Simulation summary

Within harmonic transition-state theory on optB88-vdW//rev-vdW-DF2, the reaction Al(C2H5)(EtCp)* → Al(EtCp)* + C2H5* on Al/Co-terminated CoAl(110) (remark: the same calculation in rev-vdW-DF2 missed its lab check on barriers) is found to have a log10 of the reverse rate constant in s⁻¹ at 300 °C, per site at unit coverages of 1.0.
RuHCl(CO)<sub>3</sub>* + H* → RuCl(CO)<sub>3</sub>* + H<sub>2</sub>* on Ru(0001) was studied in harmonic transition-state theory on optB88-vdW//rev-vdW-DF2 (remark: the same calculation in rev-vdW-DF2 missed its lab check on barriers; only an estimate, as no saddle converged), where its log10 of the reverse rate constant in s⁻¹ at 300 °C, per site at unit coverages equals 7.6.
Within harmonic transition-state theory on rev-vdW-DF2, Al(C<sub>2</sub>H<sub>5</sub>)* + H* → Al* + C<sub>2</sub>H<sub>6</sub>* on the Al-terminated Al<sub>3</sub>Ta(110) surface (remark: this method missed its lab check on barriers) is found to have a log10 of the reverse rate constant in s⁻¹ at 300 °C, per site at unit coverages of -4.1.
the reaction CH3CNCH2* → CH2CNCH2* + H* on Al-terminated θ-CuAl2(001) was studied in harmonic transition-state theory on r2SCAN+rVV10//rev-vdW-DF2 (remark: the same calculation in rev-vdW-DF2 missed its lab check on barriers; the surface itself rearranges), where its log10 of the reverse rate constant in s⁻¹ at 300 °C, per site at unit coverages equals 3.3.
Within harmonic transition-state theory on rev-vdW-DF2, the reaction Mo((CH3)3CN)2(CH3)Cl* → Mo((CH3)3CN)2Cl* + CH3* on Mo(110) (remark: this method missed its lab check on barriers; further bonds break past the saddle) is found to have a log10 of the reverse rate constant in s⁻¹ at 300 °C, per site at unit coverages of 8.3.
Within harmonic transition-state theory on r2SCAN+rVV10//rev-vdW-DF2, AlH<sub>2</sub>(Me-amd)* → AlH<sub>2</sub>* + Me-amd* over Cu(111) (Me-amd: N,N'-dimethylacetamidinate) (remark: the same calculation in rev-vdW-DF2 missed its lab check on barriers; DFT didn't follow the whole path; a reactant or product has no intact minimum) is found to have a log10 of the reverse rate constant in s⁻¹ at 300 °C, per site at unit coverages of 11.7.
the reaction HCl* + O* → OH* + Cl* on Ni/Si-terminated NiSi(111) precovered with 10.4 O per nm² (in-plane cell area 1.16 nm²) was studied in harmonic transition-state theory on r2SCAN+rVV10//rev-vdW-DF2 (remark: the same calculation in rev-vdW-DF2 missed its lab check on clean surfaces' barriers; the surface itself rearranges; the layer rearranges into a lower form than its reference; an adsorbed state may be short-lived; the layer has a lower arrangement that the search missed; the layer rearranges into a higher form than its reference, and a lower one may exist; the search may have missed a lower arrangement of the layer; may include a further rebuilding of the surface), where its log10 of the reverse rate constant in s⁻¹ at 300 °C, per site at unit coverages equals 6.8.
Within harmonic transition-state theory on RPBE//rev-vdW-DF2, SiH<sub>2</sub>I<sub>2</sub>* dissociation into SiHI<sub>2</sub>* and H* on the Si-terminated (112) surface of tetragonal MoSi<sub>2</sub> with 12.1 preadsorbed O atoms per nm² (in-plane cell area 1.24 nm²) (remark: the surface itself rearranges; the layer has a lower arrangement that the search missed; may include a further rebuilding of the surface) is found to have a log10 of the reverse rate constant in s⁻¹ at 300 °C, per site at unit coverages of -0.1.
Within harmonic transition-state theory on rev-vdW-DF2, loss of one Br atom from adsorbed NbBr<sub>2</sub> to the surface, forming NbBr* and Br*, on Si-terminated NbSi<sub>2</sub>(10-12) (remark: this method missed its lab check on barriers) is found to have a log10 of the reverse rate constant in s⁻¹ at 300 °C, per site at unit coverages of 9.0.
SiClF<sub>3</sub>_ad → SiF<sub>3</sub>_ad + Cl_ad on PtSi (011) (Si-terminated, axes b < a < c) was studied in harmonic transition-state theory on RPBE//rev-vdW-DF2, where its log10 of the reverse rate constant in s⁻¹ at 300 °C, per site at unit coverages equals -5.2 and its log10 γ at 300 °C, γ = reaction probability per gas-surface collision equals -12.0.
the surface reaction SiCl<sub>3</sub>I_ads → SiCl<sub>3</sub>_ads + I_ads on CoSi(100), Co/Si termination was studied in harmonic transition-state theory on RPBE//rev-vdW-DF2, where its log10 of the reverse rate constant in s⁻¹ at 300 °C, per site at unit coverages equals -0.7 and its log10 γ at 300 °C, γ = reaction probability per gas-surface collision equals -7.2.
the decomposition of surface-bound AlHCl to surface-bound AlCl and hydrogen adatom on Rh(111) was studied in harmonic transition-state theory on rev-vdW-DF2 (remark: this method missed its lab check on barriers), where its log10 of the reverse rate constant in s⁻¹ at 300 °C, per site at unit coverages equals 12.5.